First-principles data

crystal & space group & case & method & remark & substitution energy E$_{sub}$ [eV] \\
\hline
TiSrO$_3$ & R$\bar{3}$c & La$_{Sr}$, 1 in 8 & r2SCAN & doubtful & -1.1 \\
tetragonal NbYO$_4$ & I4$_1$/a & In$_{Y}$, 1 in 8 & PBEsol & - & 6.1 \\
shortite Ca$_2$Na$_2$C$_3$O$_9$ & - & B$_{C}$ (site 1 of 2), 1 in 6 & HSE06 & - & -0.1 \\
ZrBaO$_3$ & I4/mcm & Sr$_{Ba}$, 1 in 8 & r2SCAN+D3(BJ) & - & 0.2 \\
Nb$_3$S$_5$ & P1 & Zr$_{Nb}$ (site 3 of 6), 1 in 12 & HSE06 & - & -0.6 \\
Sn2TiO4 & P42/mbc & Ge substituting for Ti, 1 in 4 & r2SCAN+rVV10 & - & 4.8 \\
ordered Sr$_{0.5}$Ca$_{0.5}$N$_2$ & C2 & Ba$_{Sr}$, 1 in 4 & HSE06 & - & 0.0 \\
antiperovskite Sc3InN & Pm-3m & Be substituting for In, 1 in 8 & PBEsol & - & 1.7 \\
HfTi2GeO8 & Cm & In substituting for Ti (5-fold site), 1 in 6 & vdW-DF-C09 & doubtful: it includes the strain energy of another functional's geometry & 7.0 \\
SnNiNb & P6$_3$/mmc & In$_{Sn}$, 1 in 12 & r2SCAN & - & 0.2 \\
Mo$_3$Ti$_5$N$_4$ & Pmm2 & Bi$_{Mo}$ (site 1 of 3), 1 in 6 & HSE06 & - & 4.0 \\
NbSe$_2$ & P6$_3$/mmc & Ca$_{Nb}$ (site 2 of 2), 1 in 12 & MACE-MPA-0 (machine-learned potential) & doubtful: it includes the strain energy of another functional's geometry & 0.2 \\